Computed values

the gas-phase reaction MoO2F2 → MoOF2 + O / a collision-limit estimate on CCSD(T)//PBE0-D3(BJ) (remark: not checked against measurements) / log10 of the upper-bound first-order rate constant (s⁻¹) in the high-pressure limit at 200 °C: -49.4 / log10 of the upper-bound first-order rate constant (s⁻¹) in the high-pressure limit at 300 °C: -37.6 / log10 of the upper-bound first-order rate constant (s⁻¹) in the high-pressure limit at 400 °C: -29.3